ordered Ag3Ga0.5Al0.5 [P4/mmm], lithium-on-silver substitution (Li_Ag) (next to 8 Ag and 4 Ga), site fraction 1/24
functional: r²SCAN
D(E) averaged from about 0.4 eV below to about 0.4 eV above EF: 0.282 states/eV per atom